Simulation summary

## Ti₄Mo₃Zn intermetallic (Pmmm)
r2SCAN results
shortest Ti–Mo bond length: 2.61 angstrom
shortest Ti–Zn bond length: 2.76 angstrom

## ScMnRh₂ intermetallic (Fm-3m)
r2SCAN results
shortest Mn–Rh bond length: 2.70 angstrom
shortest Sc–Rh bond length: 2.70 angstrom

## Li₃SbSe₄ (I-42m)
r²SCAN+rVV10 results
shortest Sb–Se bond length: 2.49 angstrom
shortest Li–Se bond length: 2.51 angstrom

## AgS₂ (silver sulfide) (Pa-3)
r2SCAN results
NN S–S separation: 2.01 angstrom
shortest Ag–S bond length: 2.65 angstrom

## SrMg₂Au₂ intermetallic (I4/mmm)
r2SCAN results
shortest Mg–Au bond length: 2.76 angstrom
shortest Sr–Au bond length: 3.40 angstrom

## K3Sb2Cl9 (P-3m1)
r²SCAN+rVV10 results
shortest Sb–Cl bond length: 2.51 angstrom
shortest K–Cl bond length: 3.50 angstrom

## SrCa₂ intermetallic (Pmmn)
r2SCAN results
NN Ca–Ca separation: 3.83 angstrom
shortest Sr–Ca bond length: 4.03 angstrom

## BiZn₂ScO₆ (bismuth zinc scandium oxide) (R3)
r2SCAN results
shortest Zn–O bond length: 2.00 angstrom
shortest Sc–O bond length: 2.07 angstrom
shortest Bi–O bond length: 2.09 angstrom

## Ba₃GeP₄ (Pnma)
r²SCAN+rVV10 results
shortest Ge–P bond length: 2.27 angstrom
NN P–P separation: 2.27 angstrom
shortest Ba–P bond length: 3.08 angstrom

## ScMg2Cu3 (P4/mmm)
r2SCAN results
shortest Mg–Cu bond length: 2.73 angstrom
shortest Sc–Cu bond length: 2.77 angstrom

## Sr3AgAu2 (Cmmm)
r2SCAN results
shortest Sr–Au bond length: 3.26 angstrom
shortest Sr–Ag bond length: 3.32 angstrom

## TiV4W5 (P4/mmm)
r2SCAN results
shortest V–W bond length: 2.64 angstrom
shortest Ti–W bond length: 2.75 angstrom